Calculated properties

crystal & space group & case & observed & method & remark & surface energy [J/m^2] \\
\hline
PtNiSi₂ & Pmc2₁, #26 & (010) facet, 17.6 Å film & - & SevenNet-l3i5 (machine-learned potential) & - & 1.83 \\
TiB & Pnma & (001) surface, 4.5 Å film & - & DFT-PBE & doubtful: it includes the strain energy of another functional's geometry & 3.05 \\
MgCd₄STe₄ & Cm, #8 & (010) facet, 6.9 Å film & - & DFT-r2SCAN & - & 0.33 \\
Ga₃P₂As & P3m1, #156 & (112̄0) facet, 7.7 Å film & - & DFT-PBE & doubtful: it includes the strain energy of another functional's geometry & 0.63 \\
In2S3 & R-3c & (10-11) surface, 8.2 Å film & - & PBE+D3 & doubtful: it includes the strain energy of another functional's geometry & 0.25 \\
wurtzite AlN & - & (101̄0) facet, 8.1 Å film & - & SevenNet-l3i5+D3(BJ) (machine-learned potential) & - & 2.58 \\
TaGe2Sb & R3m & (11-20) surface, 7.3 Å film & - & DFT-PBEsol & - & 0.78 \\
TiSiO₄ & Cmmm, #65 & (010) facet, 15.6 Å film & - & DFT-PBE & doubtful: it includes the strain energy of another functional's geometry & 0.92 \\
CuAl2-type CrSb2 & I4/mcm & (101) surface, 4.2 Å film & - & DFT-r2SCAN & doubtful: it includes the strain energy of another functional's geometry & 0.07 \\
NaFeAs & P4/nmm, #129 & (100) facet, 5.8 Å film & - & DFT (LDA) & doubtful & 1.27 \\
TiSi2-type TiGe₂ & - & (010) facet, 13.0 Å film & - & PBE+rVV10L & doubtful: it includes the strain energy of another functional's geometry & 1.55 \\
WMo₆ & C2/m, #12 & (100) facet, 9.0 Å film & - & WC & doubtful: it includes the strain energy of another functional's geometry & 3.23 \\
Li4Cl3Br & C2/m & (010) surface, 5.5 Å film & - & DFT-PBE & doubtful: it includes the strain energy of another functional's geometry & 0.37 \\
CoFe & C2/m, #12 & (100) facet, 4.2 Å film & - & MACE-MPA-0 (machine-learned potential) & - & 2.55 \\
Hf₂TaC₃ & Immm, #71 & (010) facet, 9.1 Å film & - & DFT-r2SCAN & - & 1.78 \\
W₂MoSi₆ & C222, #21 & (001) facet, 6.6 Å film & - & DFT-r2SCAN & doubtful: it includes the strain energy of another functional's geometry & 2.21 \\
rock-salt HfC & - & (001) facet, 4.7 Å film & HfC (phase not stated): mean surface energy 1.825 J/m² (1773 K, multiphase equilibrium) & DFT (LDA) & doubtful: it includes the strain energy of another functional's geometry & 2.24 \\
Ga2Al3Sb5 & C2 & (100) surface, 9.7 Å film & - & DFT-PBEsol & - & 0.81 \\
CsKH₂F₄ & I422, #97 & (100) facet, 5.9 Å film & - & PET-MAD-S 1.6 (machine-learned potential) & doubtful: the cells may differ in a second way, such as a distortion that only some of them made, so their differences needn't come from the stated change & 0.14 \\
alpha-NaS & P-62m & (10-10) surface, 17.6 Å film & - & DFT-PBEsol & - & 0.48 \\
MnFeO₂ & I4₁/amd, #141 & (001) facet, 4.5 Å film & - & DFT-PBEsol & doubtful: it includes the strain energy of another functional's geometry & 0.69 \\
InGaZnO₄ & R3m, #160 & (112̄0) facet, 5.0 Å film & - & DFT (LDA) & doubtful: it includes the strain energy of another functional's geometry & 1.52 \\
HfZrN & Pmn2₁, #31 & (100) facet, 8.2 Å film & - & DFT-PBE & - & 2.26 \\
β-Ge3N4 & P63/m & (0001) surface, 6.2 Å film & - & DFT-PBE & - & 1.86 \\